DFT results

Calculations on an O vacancy near the interface of the (001) face of monoclinic HfO₂ on amorphous SiO₂ (layer: amorphous SiO₂, distance from interface 1: 4.8 Å, bonded atoms: 2 Si) with HISS (remark: one site in one model; shallow levels aren't counted) yield a stable charge with the Fermi level at the VBM of monoclinic HfO2 of 2 e and a stable charge with the Fermi level at the CBM of monoclinic HfO2 of 0.00 e.